Formula	Theory	Remark	Rate per path of hopping along the step's foot (25 °C) [s⁻¹]	Rate per path of hopping along the step's foot (100 °C) [s⁻¹]	Rate per path of hopping along the step's foot (250 °C) [s⁻¹]	Rate per path of hopping along the step's foot (400 °C) [s⁻¹]
a single Au adatom at a close-packed step of Pt(100)	transition-state theory on RPBE with r2SCAN+rVV10's prefactor	the same calculation in r2SCAN+rVV10 missed its lab check on barriers	6.6e+06	8.8e+07	1.7e+09	8.7e+09
Ag/Rh(111) (single adatom, B step, triangular microfacet)	transition-state theory on PBEsol	the same calculation in r2SCAN+rVV10 missed its lab check on barriers	31000	1.1e+06	6.9e+07	6.7e+08
Zn/Zn(0001), single adatom at an A-type step	transition-state theory on PBEsol with r2SCAN+rVV10's prefactor	the same calculation in r2SCAN+rVV10 missed its lab check on barriers	9.8e+08	4.8e+09	3e+10	8.3e+10
Ag/Ir(111) (single adatom, B step, triangular microfacet)	transition-state theory on PBEsol with r2SCAN+rVV10's prefactor	the same calculation in r2SCAN+rVV10 missed its lab check on barriers	27000	1e+06	6.2e+07	6.1e+08